Compound; Symmetry; Case; Method; Result
InGaNSb; Pm; -; PET-OMat-S (machine-learned potential); "G_VRH 13.85 GPa; E_Hill 36.20 GPa"
cobalt iodide; R-3m; under 3 GPa pressure; DFT-LDA; total magnetic moment per atom 0.3 μB per atom